Simulation summary

## bare Ta(110), surface Ta atom (bonded to 2 H and 10 Ta; level with the adsorbate-free surface's top heavy atom; one of 2 alike) beside reacted GeH4 (split into GeH (on Ta) and 3 × H (on Ta)), coverage 0.81 per nm²
RPBE ΔSCF on r2SCAN+rVV10 geometries results
remark: its lab check passed, but had no case like this; other products may be lower
core-level Ta 4f7/2 binding energy (from the Fermi level, calibrated to one measured line): 22.03 eV
core-level Ta 4f7/2 binding-energy shift (relative to the substrate's own line): 0.46 eV